Calculated properties

| formula | case | theory | remark | QCC C_Q for In-115 [MHz] |
|---|---|---|---|---|
| amorphous In-Ga-Zn oxide (In:Ga:Zn = 10:1:1) | In atom (bonded to 5 O; 2.96 Å from the defect) at interstitial H (charge +1; as a hydroxyl; nearest metals Zn at 2.5 Å, In at 2.8 Å, In at 2.9 Å, In at 3.0 Å and In at 3.0 Å) | LAK on r2SCAN geometries | such values missed their lab check, which had only other elements; a learned potential made the glass; the structure isn't a minimum in HSE06; includes a lasting rearrangement of the glass | -195 |